Calculated properties

crystal & space group & functional & remark & mixing enthalpy with respect to Immm Ag6Cu and Immm Au6Cu [meV atom⁻¹] \\
\hline
Ag3Au3Cu & Imm2 & EAM (force field) & doubtful: the cell and its end members may not have kept one structure & 1.676 \\